First-principles data

Formula	Symmetry	Method	Result
ScTa4C4	I4/m	r2SCAN	per-atom electron population of the occupied Sc(3d) states 1.9; DOS-weighted average of E − EF over occupied Sc 3d states -2.90 eV; per-atom electron population of the occupied Ta(5d) states 3.8; per-atom electron population of the occupied C(2p) states 3.3; DOS-weighted average of E − EF over occupied C 2p states -4.80 eV
Nb2CSe	P6_3/mmc, no. 194	r2SCAN	per-atom electron population of the occupied Nb(4d) states 4.1; DOS-weighted average of E − EF over occupied Nb 4d states -3.95 eV; per-atom electron population of the occupied C(2p) states 3.2; DOS-weighted average of E − EF over occupied C 2p states -4.84 eV; per-atom electron population of the occupied Se(4p) states 4.5; DOS-weighted average of E − EF over occupied Se 4p states -5.06 eV
EuY2Se4	Pnma, no. 62	r2SCAN+rVV10	per-atom electron population of the occupied Eu(5d) states 1.3; per-atom electron population of the occupied Eu(4f) states 6.9; occupied Eu 4f band center relative to the valence band maximum -0.06 eV; per-atom electron population of the occupied Y(4d) states 1.8; per-atom electron population of the occupied Se(4p) states 4.7; occupied Se 4p band center relative to the valence band maximum -3.48 eV
Sr2LaPd4Sn3	P-4m2	r2SCAN	per-atom electron population of the occupied Sn(5s) states 1.5; DOS-weighted average of E − EF over occupied Sn 5s states -7.54 eV; per-atom electron population of the occupied Sn(5p) states 3.1; DOS-weighted average of E − EF over occupied Sn 5p states -2.48 eV
Li4MnPtO6	C2	r2SCAN+U	per-atom electron population of the occupied Mn(3d) states 4.8; occupied Mn 3d band center relative to the valence band maximum -4.34 eV; per-atom electron population of the occupied Pt(5d) states 7.7; occupied Pt 5d band center relative to the valence band maximum -3.72 eV; per-atom electron population of the occupied O(2p) states 5.1; occupied O 2p band center relative to the valence band maximum -3.30 eV
YNiRhSn	F-43m, no. 216	r2SCAN	per-atom electron population of the occupied Sn(5s) states 1.3; DOS-weighted average of E − EF over occupied Sn 5s states -8.34 eV; per-atom electron population of the occupied Sn(5p) states 2.9; DOS-weighted average of E − EF over occupied Sn 5p states -3.47 eV
Ni2TiO4	Fd-3m, no. 227	r2SCAN+U	per-atom electron population of the occupied Ni(3d) states 8.2; occupied Ni 3d band center relative to the valence band maximum -2.78 eV; per-atom electron population of the occupied Ti(3d) states 2.0; occupied Ti 3d band center relative to the valence band maximum -3.50 eV; per-atom electron population of the occupied O(2p) states 5.1; occupied O 2p band center relative to the valence band maximum -3.31 eV
VCrGa	C2/m, no. 12	r2SCAN	per-atom electron population of the occupied Ga(4p) states 2.5; DOS-weighted average of E − EF over occupied Ga 4p states -3.47 eV